optB88-vdW//rev-vdW-DF2 gives Cl-precovered Mo(321) (7.2 × 10¹⁴ Cl cm⁻²): H2* → 2 H* (surface cell area 1.11 nm²) (remark: the same calculation in rev-vdW-DF2 missed its lab check on clean surfaces' barriers) an energy barrier for the surface reaction from the adsorbed initial state of 0.15 eV, a reverse activation energy relative to the separately adsorbed products of 1.02 eV, an apparent activation energy relative to the gas-phase reactant of -0.03 eV and a change in apparent activation energy relative to the clean surface, both measured from the gas phase of 0.32 eV.
optB88-vdW//rev-vdW-DF2 gives the reaction CH3OH* → CH2OH* + H* on Ru(10-15) precovered with 1.2 dmpd per nm² (1.69 nm² cell, dmpd: 2,4-dimethylpentadienyl) (remark: the same calculation in rev-vdW-DF2 missed its lab check on clean surfaces' barriers) an energy barrier for the surface reaction from the adsorbed initial state of 0.57 eV and a reverse activation energy relative to the separately adsorbed products of 0.93 eV.